Simulation summary

## intermetallic Co₆CuPd (Pmm2)
r2SCAN results
calculated Eg: 0.00 eV

## InGaSe2 (Imm2), sheet, 1 layer
rev-vdW-DF2 results
calculated Eg: 1.50 eV